Si–H oxidation in Si(SiH3)3–H (Si model cluster) by HO2⁻(aq), 6 further explicit waters, etchant at 1 mol/L, one-step oxidation by ωB97M-V/SMD//B3LYP-D4 (remark: this method missed its lab check) -> electronic energy of the reactant complex relative to the separated reactants -32.9 kJ/mol, electronic energy of the product complex relative to the separated reactants -467.4 kJ/mol
Ta-O bond-breaking step in wet etching of Ta2O5 (modeled by the TaO(OH)2-OTaO(OH)2 cluster) by liquid water, 4 further explicit waters, in pure water, hydrolysis by ωB97M-V/SMD//B3LYP-D4 (remark: this method missed its lab check; includes the metal's uptake of water; the metal may hold too few waters; forms with a further bridge, which can be much lower, were left out) -> electronic energy of the reactant complex relative to the separated reactants -169.5 kJ/mol, electronic energy of the transition state relative to the separated reactants (Ta-O breaks) -107.3 kJ/mol, electronic energy of the product complex relative to the separated reactants -130.6 kJ/mol
the aqueous oxidation of the Si-Si bond of Si(SiH3)(OH)2-SiH3 (a cluster model of silicon) by H2O2, 2 further explicit waters, etchant at 1 mol/L, multistep oxidation by ωB97M-V/SMD//B3LYP-D4 (remark: this method missed its lab check) -> electronic energy of the reactant complex relative to the separated reactants -37.6 kJ/mol, electronic energy of the first transition state relative to the separated reactants (Si-O forms and 2 H transfers) 23.5 kJ/mol, electronic energy of the first intermediate relative to the separated reactants (adduct) 21.5 kJ/mol, electronic energy of the second transition state relative to the separated reactants (H transfer) 22.3 kJ/mol, electronic energy of the second intermediate relative to the separated reactants (adduct) -6.7 kJ/mol, electronic energy of the third transition state relative to the separated reactants (Si-O forms, Si-Si breaks, O-O breaks and H transfer) 30.1 kJ/mol
HF2⁻ attack on a Si(OSiH3)F2-OSiH3 cluster representing SiO2 with Si–O bond rupture in aqueous medium, 2 further explicit waters, etchant at 1 mol/L, associative path by ωB97M-V/SMD//B3LYP-D4 (remark: this method missed its lab check) -> electronic energy of the reactant complex relative to the separated reactants -42.0 kJ/mol, electronic energy of the first transition state relative to the separated reactants (Si-F forms) -44.1 kJ/mol, electronic energy of the first intermediate relative to the separated reactants (adduct) -68.8 kJ/mol, electronic energy of the second transition state relative to the separated reactants (Si-F forms and H transfer) -45.6 kJ/mol, electronic energy of the second intermediate relative to the separated reactants (adduct) -63.3 kJ/mol, electronic energy of the third transition state relative to the separated reactants (H transfer) -64.1 kJ/mol